First-principles data

We ran r2SCAN-D4/SMD//B3LYP-D4 on the aqueous cleavage of the Si-O bond of SiF3-OSi(NH2)3 (a cluster model of silicon oxynitride) by water (helped by H3PO4) (3 further explicit waters, etchant at 1 mol/L, associative path) (remark: this method missed its lab check; the change with temperature is unreliable) and found that its log₁₀(k_TST/s⁻¹) per bond (80 °C, [etchant] = 1 M) is 8.1 and its log₁₀(k_TST/s⁻¹) per bond (160 °C, [etchant] = 1 M) is 8.9.
We ran ωB97M-V/C-PCM//B3LYP-D4 with no outer waters and a literature proton hydration energy on the aqueous equilibrium [Cu(C6H6O7)(H2O)3] ⇌ [Cu(C6H5O7)(H2O)3]⁻ + H⁺ (ligand, in any protonation state: citrate) (remark: the same calculation in ωB97M-V/SMD missed its lab check) and found that its acid dissociation exponent at 25 °C is 5.0.